First-principles data

formula & symmetry & expt. & functional & heat of formation [eV per atom] \\
\hline
Sr2Bi2O5 & Pnma & - & PBEsol & -2.01 \\
SrO2 & I4/mmm & formation enthalpy = -153.6 kcal/mol (298 K) & HSE06 & -1.91 \\
SmCrO3 & Pnma & - & PBE+U & -3.10 \\
scheelite-type PbWO4 & I4_1/a & formation enthalpy = -1121.3 kJ/mol, or -1.9369 eV/atom (tetragonal, 298 K) & HSE06 & -1.90 \\